Crystal; Space group; System; Functional; Remark; Result
Na2TaNbO6; P4/mmm; -; PBE; doubtful; hole mass (harmonic mean over directions) 1.643 m_e
GaAlP₂; Cm, #8; -; r²SCAN; -; hole mass (harmonic mean over directions) 0.370 m_e
ScGe₂SbTe₅; P3m1, #156; +1.5% biaxial strain in the (0001) plane; rev-vdW-DF2; -; "hole mass (harmonic mean over directions) 0.126 m_e; energy relative to the unstrained cell 3.163 meV/atom; mean in-plane stress, positive in tension 1.158 GPa"
InGa4YN6; P3m1; -1.5% biaxial strain in the (0001) plane; PBEsol; -; "hole mass (harmonic mean over directions) 0.600 m_e; energy relative to the unstrained cell 5.734 meV/atom; mean in-plane stress, positive in tension -4.735 GPa"
Sc2YGa3N6; Cm; -; PBE; -; hole mass (harmonic mean over directions) 0.470 m_e
Zn2SeTe; P3m1; -; PBEsol; -; "hole mass (harmonic mean over directions) 0.204 m_e; shear modulus (Hill average) 25.11 GPa; Young's modulus (Hill average) 65.56 GPa; elastic constant C11 91.13 GPa; elastic constant C12 41.54 GPa"
SiO2; P6222; +1% biaxial strain in the (0001) plane; PBE+D3(BJ); doubtful; hole mass (harmonic mean over directions) 3.158 m_e
TlCu7O4; P2/m; -; r²SCAN+rVV10; doubtful; hole mass (harmonic mean over directions) 1.238 m_e
CsSbP₂O₈; P-3, #147; +1.6% uniaxial strain along [0001], other dimensions held; PBEsol; -; "hole mass (harmonic mean over directions) 2.429 m_e; energy relative to the unstrained cell 0.148 meV/atom; uniaxial stress, positive in tension 0.574 GPa"
CdTeMoO₆; P-42₁m, #113; +2.4% biaxial strain in the (001) plane; rev-vdW-DF2; doubtful; hole mass (harmonic mean over directions) 1.832 m_e
Sn₂ZrHfO₆; Pmm2, #25; on the lattice of Ge2ZrHfO6; optB88-vdW; doubtful; hole mass (harmonic mean over directions) 0.504 m_e
Sr2HfZrO6; I4/m; -1% biaxial strain in the (001) plane; PBE; doubtful; hole mass (harmonic mean over directions) 2.453 m_e
vacancy-ordered double perovskite Rb2PtBr6; Fm-3m; on the lattice of K2PtBr6; PBEsol; doubtful; hole mass (harmonic mean over directions) 0.949 m_e
NaCuBr2; P4/mmm; -; LDA; doubtful: the gap is so narrow that the bands may be inverted; hole mass (harmonic mean over directions) 0.671 m_e
NaBiSn₂O₆; P4/mmm, #123; -; PBEsol; doubtful; hole mass (harmonic mean over directions) 1.566 m_e
PbCd₄S₄Se; I-4m2, #119; +3% biaxial strain in the (100) plane, other dimensions held; PBE+D3; -; hole mass (harmonic mean over directions) 1.565 m_e